Formula; Space group; System; Functional; Remark; Total spin-up minus spin-down population of the Hf atoms [electrons]; Total spin-up minus spin-down population of the Mg atoms [electrons]; Total spin-up minus spin-down population of the O atoms [electrons]; Total spin-up minus spin-down population of the Ta atoms [electrons]
HfO2; Pca21; Mg on Hf's site next to Ta on Hf's site, charge 0, spin 1/2, about C1 symmetry; HSE06 hybrid DFT; "this charge is never the stable one; the electron may be partly the host's own"; -0.03; -0.01; 1.03; 0.00